CdHf<sub>5</sub>Si<sub>4</sub> (P4/m), middle pair; r2SCAN meta-GGA; d<sub>min</sub>(Cd–Cd) 3.717 Å